Computed values

ScSnGeSbSe5 (#156), (0001) plane strained biaxially by +2%, remaining dimensions unchanged by rVV10 (remark: doubtful) -> electron effective mass 0.35 m_0